Calculated properties

PBEsol on HSE06 geometries run on wurtzite AlN, O–O defect pair (O_N–O_N), charge +1, spin 1/2, about Cs symmetry, nucleus: Al with 2 N at 1.88 to 1.91 Å and 2 O at 1.99 to 2.00 Å, with the most spin (remark: this charge is never the stable one) finished: ²⁷Al quadrupolar coupling constant = 12.1 MHz, N↑ − N↓ in the atom's Voronoi cell = 0.231 electrons
r²SCAN on HSE06 geometries run on alpha-Al2O3, Ga–Si defect pair (Ga_Al–Si_Al), charge 0, spin 1/2, about C3 symmetry, nucleus: Al with 6 O at 1.83 to 2.00 Å, 3.77 Å from the atom with the most spin, mean of 3 alike (remark: this charge is never the stable one; the sign means little, as η is near 1) finished: ²⁷Al quadrupolar coupling constant = -3.11 MHz